crystal  symmetry  case  theory  remark  substitution energy [eV]
magnesium metasilicate  No. 12  F at the O position (FO) (site 2 of 3), 1 in 18  DFT (LDA)  -  2.91
copper zinc tin sulfide  No. 82  Hg at the Zn position (HgZn), 1 in 4  DFT (LDA)  doubtful: it includes the strain energy of another functional's geometry  1.08
TaWS2Se2  P3m1  I substituting for Se (next to 3 W), 1 in 8  DFT (LDA)  doubtful: it includes the strain energy of another functional's geometry  0.96
GaAlGeO5  Pc  Sn substituting for Ga (6-fold site), 1 in 4  MACE-MPA-0 (machine-learned potential)  -  1.33
Zn2HfO4  No. 141  N at the O position (NO), 1 in 16  DFT-PBEsol  -  4.88
WMoO4  No. 187  Hf at the W position (HfW), 1 in 4  r2SCAN+rVV10  doubtful: it includes the strain energy of another functional's geometry  -1.47
TiTaSi4  No. 22  Al at the Si position (AlSi) (14-fold site), 1 in 24  DFT-PBE  doubtful: it includes the strain energy of another functional's geometry  0.17
TaMoS2Se2  No. 156  Bi at the Se position (BiSe) (next to 3 Mo), 1 in 8  optB88-vdW  doubtful: it includes the strain energy of another functional's geometry  2.10
tetragonal WSi2  I4/mmm  Mn substituting for W, 1 in 9  DFT-PBE  -  0.51
NbNiSi  No. 216  Hf at the Nb position (HfNb), 1 in 8  DFT-PBEsol  doubtful: it includes the strain energy of another functional's geometry  -1.42
AgAlSSe  R3m  As substituting for Se, under +3% of biaxial strain in the (0001) plane (on the ordered crystal's own axes), 1 in 7  PET-OMat-S (machine-learned potential)  -  0.84
MgZnTe2  No. 156  Cl at the Te position (ClTe) (next to 3 Mg and 1 Zn), 1 in 18  revPBE+D3(BJ)  doubtful: it includes the strain energy of another functional's geometry  0.11
TaNbC2  No. 166  B at the C position (BC), 1 in 14  DFT-r2SCAN  -  0.06
AlGa3P4  No. 215  Cd at the Al position (CdAl), 1 in 4  DFT-r2SCAN  doubtful: it includes the strain energy of another functional's geometry  2.14
cobalt sulfoantimonide  No. 198  Cl at the S position (ClS), 1 in 16  DFT-PBE  doubtful: it includes the strain energy of another functional's geometry  0.96
TaOs2Al  No. 225  Ga at the Al position (GaAl), 1 in 8  WC  doubtful: it includes the strain energy of another functional's geometry  0.88
SnGe5Si2  No. 156  As at the Si position (AsSi) (site 2 of 2), 1 in 8  DFT-PBEsol  -  0.28
ThCr2Si2-type YIr2Si2  -  Ge at the Si position (GeSi), 1 in 10  DFT-PBE  doubtful: it includes the strain energy of another functional's geometry  0.91
MgZn3S2Se2  No. 156  In at the Zn position (InZn) (next to 4 Se), 1 in 12  DFT (LDA)  doubtful: it includes the strain energy of another functional's geometry  1.61
Si2CGe  No. 115  N at the C position (NC), 1 in 8  DFT-PBEsol  -  -0.41
GaAl3  Cmmm  Ge substituting for Al (next to 8 Al and 4 Ga), 1 in 24  optB88-vdW  doubtful: it includes the strain energy of another functional's geometry  0.48
PbGeSi14  No. 111  In at the Si position (InSi) (site 5 of 5), 1 in 28  optB88-vdW  doubtful: it includes the strain energy of another functional's geometry  0.73
CaMnF4  No. 140  Ba at the Ca position (BaCa), 1 in 4  DFT-r2SCAN  doubtful: it includes the strain energy of another functional's geometry  0.54
Nb6AsP5  Cm  Zr substituting for Nb (site 4 of 6), 1 in 18  DFT-r2SCAN  doubtful: it includes the strain energy of another functional's geometry  -0.38